| compound | case | functional | remark | result |
|---|---|---|---|---|
| near-interface Ga dangling bond (N3 backbonds) + OH, SiO2 on polar GaN | interface 1 (SiO2 on Ga-polar GaN(0001)), 0.6 Å into the GaN | HSE06 hybrid DFT | one site in one model; the site was built around H, so may be tight; a lower structure may be missing; the passivant also bonds to other atoms; not checked against measurements | reaction energy for passivation exchanging atoms with gas-phase O2 and H2, Fermi level at mid-gap of GaN, exothermic negative -2.80 eV; passivation ΔE (exothermic negative) for reaction with H2O giving off 1/2 H2, Fermi level at gap center of GaN -0.19 eV |
| a regular Si-Si bond with added OH near the interface of nitrided SiO2 on Si(001) | 1.2 Å into the Si from interface 1 | HSE06 hybrid DFT | one site in one model; a lower structure may be missing; not checked against measurements | E_pass with O2 and H2 molecules, EF at midgap of Si, negative means exothermic -2.91 eV; H2O passivation energy E_pass with 1/2 H2 evolved (EF = Ev + Eg/2 of Si, exothermic if negative) -0.29 eV |
| Ga dangling bond (backed by three As) with added OH near the interface of Al2O3 on In0.5Ga0.5As(110) | 1.1 Å inside In0.5Ga0.5As from interface 1, the top In0.5Ga0.5As (110) surface capped by Al2O3 | r2SCAN meta-GGA | one site in one model; the site was built around H, so may be tight; a lower structure may be missing; the passivant also bonds to other atoms; not checked against measurements | reaction energy for passivation exchanging atoms with gas-phase O2 and H2, Fermi level at mid-gap of In0.5Ga0.5As, exothermic negative -3.66 eV; passivation ΔE (exothermic negative) for reaction with H2O giving off 1/2 H2, Fermi level at gap center of In0.5Ga0.5As -1.18 eV |
| Si_2O≡Si• dangling bond with added OH, near the Al2O3/Si(001) interface | top interface Al2O3/Si(001), no. 1, 0.6 Å on the Si side | HISS | one site in one model; the site was built around H, so may be tight; a lower structure may be missing; not checked against measurements | E_pass with O2 and H2 molecules, EF at midgap of Si, negative means exothermic -4.82 eV; H2O passivation energy E_pass with 1/2 H2 evolved (EF = Ev + Eg/2 of Si, exothermic if negative) -2.06 eV |